DFT results

Calculations on an In atom (with a share of the trapped electrons; neighbours O at 2.18, 2.32 and 2.46 Å; nearest metal Zn at 3.08 Å; 2.35 Å from the defect) at an O vacancy holding two H (charge 0; as one H on metal and a hydroxyl; the missing O was bonded to 3 In; nearest metals In at 2.0 Å, In at 2.1 Å, In at 2.3 Å, Zn at 3.0 Å and Zn at 3.2 Å) in glassy InGaZnO4 with DFT (r2SCAN) (remark: a learned potential made the glass; it may ionize in a larger cell; includes a lasting rearrangement of the glass) yield a Δns in the atomic sphere relative to the same atom without the defect of 0.39.